First-principles data

Compound & Space group & Case & Method & Remark & Result \\
\hline
orthorhombic LiMgPdAgSb₂ & Pmm2, no. 25 & - & r2SCAN+rVV10 & - & theoretical E_gap 0.00 eV \\
TiPdPb & P-4 & (101) surface & r²SCAN & perhaps lowered by a distortion & specific surface energy 1.33 J/m^2 \\